Calculated properties

* gaseous InCl(OMe), name: chloro(methoxo)indium: binary-encounter-Bethe (BEB) theory on G0W0 levels//ωB97X-D3(BJ) (remark: this method missed its lab check) peak electron-impact TICS 12.8 Å²
* gaseous SiF3(OCH2CF3), name: trifluoro(2,2,2-trifluoroethoxy)silane: binary-encounter-Bethe (BEB) theory on Hartree-Fock orbitals with an ωB97M-V threshold (remark: this method missed its lab check) peak electron-impact TICS 11.8 Å²
* gaseous FeI(CO)2, name: dicarbonyliodoiron: binary-encounter-Bethe (BEB) theory on G0W0 levels//ωB97X-D3(BJ) (remark: not checked against measurements) peak electron-impact TICS 15.1 Å², electron impact energy at maximum σ_ion 78 eV
* gaseous P(CF3)3, name: tris(trifluoromethyl)phosphine: binary-encounter-Bethe (BEB) theory on Hartree-Fock orbitals with an ωB97M-V threshold (remark: this method missed its lab check) peak electron-impact TICS 14.3 Å²
* gaseous P(iPr)3, name: triisopropylphosphine: binary-encounter-Bethe (BEB) theory on G0W0 levels//ωB97X-D3(BJ) (remark: this method missed its lab check) peak electron-impact TICS 31.4 Å²
* gaseous SiH3Br, name: bromosilane: binary-encounter-Bethe (BEB) theory on Hartree-Fock orbitals with an ωB97M-V threshold (remark: this method missed its lab check) peak electron-impact TICS 8.43 Å²
* gaseous BHF2, name: difluoroborane: binary-encounter-Bethe (BEB) theory on G0W0 levels//ωB97X-D3(BJ) (remark: this method missed its lab check) peak electron-impact TICS 4.13 Å²
* gaseous AlH2(OiPr), name: dihydrido(isopropoxo)aluminium: binary-encounter-Bethe (BEB) theory on G0W0 levels//ωB97X-D3(BJ) (remark: this method missed its lab check) peak electron-impact TICS 14.1 Å²
* gaseous BHBr, name: bromohydridoboron: binary-encounter-Bethe (BEB) theory on Hartree-Fock orbitals with an ωB97M-V threshold (remark: this method missed its lab check) peak electron-impact TICS 6.41 Å²
* gaseous TeMe(NEt2), name: (diethylamido)(methyl)tellurium: binary-encounter-Bethe (BEB) theory on Hartree-Fock orbitals with an ωB97M-V threshold (remark: this method missed its lab check) peak electron-impact TICS 21.0 Å²
* gaseous AlMeCl, name: chloro(methyl)aluminium: binary-encounter-Bethe (BEB) theory on Hartree-Fock orbitals with an ωB97M-V threshold (remark: this method missed its lab check) peak electron-impact TICS 9.50 Å²
* gaseous CClI3, name: chlorotriiodomethane: binary-encounter-Bethe (BEB) theory on G0W0 levels//ωB97X-D3(BJ) (remark: this method missed its lab check) peak electron-impact TICS 21.8 Å²
* gaseous BF(NH2), name: amidofluoroboron: binary-encounter-Bethe (BEB) theory on G0W0 levels//ωB97X-D3(BJ) (remark: this method missed its lab check) peak electron-impact TICS 5.55 Å²
* gaseous GaCl3(AsH3), name: (arsine)trichlorogallium: binary-encounter-Bethe (BEB) theory on Hartree-Fock orbitals with an ωB97M-V threshold (remark: this method missed its lab check) peak electron-impact TICS 16.3 Å²
* gaseous SnMeI, name: iodo(methyl)tin: binary-encounter-Bethe (BEB) theory on G0W0 levels//ωB97X-D3(BJ) (remark: this method missed its lab check) peak electron-impact TICS 13.9 Å²
* gaseous IrF4, name: iridium tetrafluoride: binary-encounter-Bethe (BEB) theory on G0W0 levels//ωB97X-D3(BJ) (remark: not checked against measurements) peak electron-impact TICS 9.57 Å², electron impact energy at maximum σ_ion 110 eV